ordered W₀.₂₅Mo₀.₇₅S₂ [Cmcm, No. 63]
functional: rev-vdW-DF2
formation energy: -1.09 eV/atom

LiCdPO4 [Pnma]
functional: PBE
remark: doubtful: it includes the strain energy of another functional's geometry
formation energy: -2.07 eV/atom

Fe1 Nb1 Te4 [Pm, No. 6]
functional: LDA
remark: doubtful: it includes the strain energy of another functional's geometry
formation energy: -0.25 eV/atom

NiAs-type ScTe [P63/mmc]
functional: PW91
formation energy: -1.20 eV/atom

C1 Hf2 N2 Ti1 [Imm2, No. 44]
functional: PET-OMat-S (machine-learned potential)
formation energy: -1.54 eV/atom

Al3 As1 P2 [P3m1, No. 156]
functional: PBEsol+D3(BJ)-ATM
formation energy: -0.47 eV/atom

ordered Cd₀.₂Hg₀.₈Te [R3m, No. 160]
functional: PBE
formation energy: -0.34 eV/atom

ordered NbMo₀.₅W₀.₅Fe₄ [P3m1, No. 156]
functional: PBEsol
remark: doubtful
formation energy: -0.14 eV/atom

In1 O7 Sc1 Si2 [C2, No. 5]
functional: PBE
remark: doubtful: it includes the strain energy of another functional's geometry
formation energy: -2.64 eV/atom

Nb1 Re3 S6 Se2 [P3m1, No. 156]
functional: r²SCAN+D3(BJ)-ATM
remark: doubtful: it includes the strain energy of another functional's geometry
formation energy: -0.57 eV/atom

Co2 Mn1 Ru1 Sn2 [P-3m1, No. 164]
functional: PBEsol
remark: doubtful: it includes the strain energy of another functional's geometry
formation energy: -0.06 eV/atom

Ca1 F4 Pb1 [R-3m, No. 166]
functional: LDA
remark: doubtful: it includes the strain energy of another functional's geometry
formation energy: -3.30 eV/atom